Simulation summary

formula; symmetry; case; functional; remark; result
Y2Cu2P3; P-1; neutral P-on-Cu antisite (site 2 of 2), 28-atom cell; r2SCAN+SOC; doubtful: the average over energy may be far from the value at the Fermi level itself, and can even change the other way; electronic DOS in a window of about ±0.4 eV centered on the Fermi energy 0.198 states/eV per atom
Ta3Nb4Fe; P4/mmm; -; mTASK; -; "electronic DOS in a window of about ±0.4 eV centered on the Fermi energy 0.994 states/eV per atom; degree of spin polarisation around EF 0.82 %; maximum atom-resolved spin moment 2.485 μ_B"
Hf2TiGe2; P4/mbm; -; optB88-vdW; -; electronic DOS in a window of about ±0.4 eV centered on the Fermi energy 0.802 states/eV per atom
AlIn2N2Sb; Cm; -; DFT-LDA; -; electronic DOS in a window of about ±0.4 eV centered on the Fermi energy 0.164 states/eV per atom
Hf3ZrC2N2; R3m; Si on the C site (next to 3 Hf and 3 Zr), 1 in 8; r2SCAN meta-GGA; -; electronic DOS in a window of about ±0.4 eV centered on the Fermi energy 0.232 states/eV per atom
ordered La2Br2.5Cl0.5; C2/m; -; r2SCAN+SOC; -; electronic DOS in a window of about ±0.4 eV centered on the Fermi energy 0.502 states/eV per atom
TaMoS2Se2; P2/m; -; HSE06+D3(BJ); -; electronic DOS in a window of about ±0.4 eV centered on the Fermi energy 0.323 states/eV per atom
MgRuRhSi; F-43m; Ga on the Si site, 1 in 8; DFT (PBEsol); -; electronic DOS in a window of about ±0.4 eV centered on the Fermi energy 0.454 states/eV per atom